monoclinic WPt2Se4Te2 (C2/m, monoclinic) / rVV10 / E_f: -0.13 eV atom⁻¹
LuInC3N6 (R3) / HSE06 hybrid DFT / m_h* (harmonic average over directions): 1.527 m0 / Hill-averaged shear modulus G_H: 26.85 GPa / VRH-averaged elastic modulus E: 70.27 GPa / maximum zone-centre vibrational frequency of the computational cell: 2119 cm^-1 / mixing enthalpy with respect to R32 Lu2C3N6 and R32 In2C3N6: 1.394 meV per atom / ν_H: 0.309
orthorhombic Ta5Fe (Cmmm, orthorhombic) / HISS / wavenumber of the lowest-lying optical phonon at the Brillouin zone centre (negative if imaginary): 106.1 cm^-1
tetragonal CdGeSe2 (P4/mmm, tetragonal) / MS2 / density of states within about 0.2 eV of the Fermi energy: 0.088 states/eV per atom
orthorhombic Ba2SrO3 (Immm, orthorhombic), -3% [010] uniaxial strain / r2SCAN meta-GGA / longest Ba bond length in the first coordination shell: 2.865 Å / ⟨ε_⊥⟩: 0.827 %
SrAu4Ag (F-43m) / DFT (PBEsol) / bulk modulus B: 109 GPa
tetragonal AgCuAl6 (P4/mmm, tetragonal) / PBEsol+SOC / theoretical band-gap energy: 0.00 eV
cubic ZnGa2 (Fm-3m, cubic) / optB88-vdW (remark: doubtful) / density of states within about 0.2 eV of the Fermi energy: 0.353 states/eV per atom / average v_F: 13.33 10⁵ m/s
tetragonal Al4NP2Sb (P-4m2, tetragonal), biaxial ε_∥ = -0.8%, (110) plane / r2SCAN meta-GGA / wavenumber of the lowest-lying optical phonon at the Brillouin zone centre (negative if imaginary): 70.20 cm^-1
CaCdSn2P4 (I-4) / HSE06 hybrid DFT / theoretical smallest direct gap: 1.488 eV
AgZn2AlS4 (I-42m) / DFT (PBEsol) / wavenumber of the lowest-lying optical phonon at the Brillouin zone centre (negative if imaginary): 57.38 cm^-1 / mean electronic dielectric constant ε_∞: 6.189 / directionally averaged long-wavelength refractive index: 2.488 / Δn (n_e − n_o): -0.022
rhombohedral Ti2GaN (R-3m, rhombohedral), +2.25% shear, axes [1-100] and [0001] / DFT (PBEsol) / density of states within about 0.2 eV of the Fermi energy: 0.423 states/eV per atom / average v_F: 3.330 10⁵ m/s / ΔE vs. the undeformed cell: 2.094 meV per atom / shear stress: 2.400 GPa